Calculated properties

crystal  symmetry  case  theory  remark  hole effective mass m_h* harmonically averaged over directions [m0]
TaYLi4O6  C2, No. 5  [100] axis strained uniaxially by +0.8%  GGA-PBEsol  doubtful  1.691
TiSi2O6  C2, No. 5  (100) plane strained biaxially by +2%, remaining dimensions unchanged  r²SCAN  -  2.571
ZnHgCdS3  Imm2, No. 44  -  DFT-LDA  -  0.188
Si3GeO8  P1, No. 1  -  r²SCAN  doubtful  4.664